## interface model of monoclinic HfO2(001) on a-SiO2, Hf atom (bonded to 6 O at 1.95 to 2.33 Å; 2.2 Å from the defect's centre; 1.1 Å into the monoclinic HfO2 from the interface) at an O vacancy (charge +1; spin moment 1 μB; 0.8 Å into the monoclinic HfO2 from the interface) in a stack
PBEsol ΔSCF on HSE06 geometries results
remark: atoms' shifts narrowly missed their lab check; one small model of the interface; includes a move of the unpaired electrons, which photoemission may not show; the frozen core made Hf's shifts 21% too large in test molecules
final-state (screening) contribution to the Hf 4f binding energy shift relative to the same atom in the defect-free structure: -0.44 eV